Calculated properties

r²SCAN+rVV10 gives a short-circuited Pt(111)/wurtzite Al$_{0.67}$Sc$_{0.33}$N(0001)/Pt(111) capacitor (8 cation planes thick, ordered alloy with zigzag chains of the rarer cation, fcc Pt strained to fit the film, single domain, with In in place of all the outermost cations at its top interface, polarized away from the top interface) (remark: not checked against measurements; an interface reacted) a zero-field out-of-plane polarisation of the structure at the film centre, referenced to the layered hexagonal structure of 103.2 μC cm⁻², a mid-film electric displacement of 101.9 μC cm⁻² and a relative change in out-of-plane lattice spacing from bulk to film center at the same in-plane lattice of -0.3 %.
r²SCAN+rVV10 predicts that a metal-ferroelectric-metal stack of (001)-oriented P4mm PbTiO$_3$ and Au(001) electrodes at zero bias (t = 17 cation planes, TiO$_2$ termination, face-centred cubic Au electrodes at the film's in-plane lattice constant, abrupt monodomain slab) (remark: not checked against measurements; the electrode is strained by up to 5.7%; a band edge is near the Fermi level in r2SCAN+rVV10, so carriers may spill into the film) has an out-of-plane polarisation P$_⊥$ (film-centre structure, zero field) of 75.6 μC cm⁻².
r²SCAN+rVV10 predicts that a short-circuited Ir(111)/wurtzite Al$_{0.86}$Sc$_{0.14}$N(0001)/Ir(111) capacitor (8 cation layers, ordered zigzag chains of the minority cation, mismatch taken up by straining the fcc Ir, abrupt interfaces, no domain walls) (remark: not checked against measurements) has a zero-field out-of-plane polarisation of the structure at the film centre, referenced to the layered hexagonal structure of 124.4 μC cm⁻², a mid-film electric displacement of 125.2 μC cm⁻², a relative change in out-of-plane lattice spacing from bulk to film center at the same in-plane lattice of 0.0 % and a bulk value of the average out-of-plane cation–anion polar shift of 0.56 Å.